Calculated properties

r²SCAN run on MnLi2TeO6 [No. 5] finished: lattice parameter a = 5.141 Å, unit-cell edge length b = 8.564 Å, unit-cell parameter c = 5.250 Å
r²SCAN run on Y2CSe [P63/mmc], Si substituting for C, 1 in 8 finished: lattice parameter a = 3.812 Å, unit-cell parameter c = 13.31 Å, average of the 6 shortest interatomic distances from the doping site = 2.720 Å, per-atom volume change ΔV/V0 = 2.997 %
r²SCAN run on Zn3SSeTe [Imm2] finished: lattice parameter a = 4.062 Å, unit-cell edge length b = 4.063 Å, unit-cell parameter c = 17.05 Å, ρ = 5.134 g/cm3, mean NN distance = 2.445 Å, shortest nearest-neighbor distance = 2.381 Å
r²SCAN run on TaWVC3 [No. 156] finished: lattice parameter a = 3.069 Å, unit-cell parameter c = 7.481 Å, ρ = 12.29 g/cm3, mean NN distance = 2.152 Å, shortest nearest-neighbor distance = 2.124 Å
PBEsol run on MgZnS2 [P3m1] finished: lattice parameter a = 3.892 Å, unit-cell parameter c = 6.363 Å, ρ = 3.060 g/cm3, mean NN distance = 2.353 Å, Mg–neighbour distance averaged over the 4 closest atoms = 2.416 Å
r²SCAN run on Al6Ni3Co2Rh [No. 38], substitutional Fe on the Co site (FeCo) (site 2 of 2), 1 in 4 finished: lattice parameter a = 2.870 Å, unit-cell edge length b = 5.720 Å, unit-cell parameter c = 17.34 Å, average of the 8 shortest interatomic distances from the doping site = 2.445 Å, per-atom volume change ΔV/V0 = 0.007 %
PBEsol run on AlZn2Au2, (010) surface slab, about 14 Å thick (on the ordered crystal's own axes) finished: lattice parameter a = 4.376 Å, unit-cell edge length b = 5.280 Å, mean NN distance = 2.596 Å, height difference Δz between the highest and lowest atoms = 12.59 Å
HSE06 run on SrH12O6Cl2 [No. 150] finished: lattice parameter a = 7.972 Å; vs expt.: a = 7.93 Å (J1_3 type)
r²SCAN run on Ta3CN2 [No. 187], substitutional O on the N site (ON) (site 1 of 2), 1 in 16 finished: lattice parameter a = 2.970 Å, unit-cell parameter c = 17.29 Å, average of the 6 shortest interatomic distances from the doping site = 2.277 Å, per-atom volume change ΔV/V0 = 0.084 %
r²SCAN run on VTi7Si8 [No. 47] finished: lattice parameter a = 4.147 Å, unit-cell edge length b = 7.199 Å, unit-cell parameter c = 7.590 Å
r²SCAN+D3(BJ) run on Ga3In5Te4Se4 [No. 156], substitutional I on the Se site (ISe) (site 2 of 4), 1 in 12 finished: lattice parameter a = 4.107 Å, unit-cell parameter c = 34.20 Å, average of the 3 shortest interatomic distances from the doping site = 2.914 Å, per-atom volume change ΔV/V0 = 1.760 %
r²SCAN run on MgCu2O3 [Pmmn], Ga substituting for Mg, 1 in 8 finished: lattice parameter a = 4.036 Å, unit-cell edge length b = 9.376 Å, unit-cell parameter c = 3.156 Å, average of the 6 shortest interatomic distances from the doping site = 2.017 Å, per-atom volume change ΔV/V0 = -0.055 %
r²SCAN run on NbB [No. 141] finished: lattice parameter a = 3.227 Å, unit-cell parameter c = 17.54 Å, ρ = 7.542 g/cm3, mean NN distance = 2.161 Å, Nb–neighbour distance averaged over the 7 closest atoms = 2.435 Å; vs expt.: NbB (orthorhombic, Cmcm): density 7.6 g/cm³ (calculated from the unit cell)
r²SCAN run on Cd2Hg2SSe3 [Pm], Br substituting for S, 1 in 4 finished: lattice parameter a = 7.095 Å, unit-cell edge length b = 4.360 Å, unit-cell parameter c = 7.537 Å, average of the 4 shortest interatomic distances from the doping site = 2.978 Å, per-atom volume change ΔV/V0 = 3.001 %
HSE06 run on BeCdHgTe3 [Cm] finished: lattice parameter a = 14.61 Å, unit-cell edge length b = 4.376 Å, unit-cell parameter c = 6.322 Å, ρ = 6.420 g/cm3, mean NN distance = 2.577 Å, lattice parameter β (conventional cell) = 115.6 degrees
r²SCAN run on Ga4BaO7 [No. 31] finished: lattice parameter a = 13.11 Å, unit-cell edge length b = 5.238 Å, unit-cell parameter c = 4.984 Å